Calculated properties

crystal  system  functional  remark  shortest Ag-Al distance [Å]  shortest Ag-Cu distance [Å]  Bader charge of the Ag solute [e]  expansion normal to the boundary, relative to the clean one [Å]
Ag substituting for Al at the (211) twin boundary in θ-CuAl2  1.36 solute atoms per nm²  r2SCAN  may include another fault beside the boundary  2.58  2.61  -1.06  0.03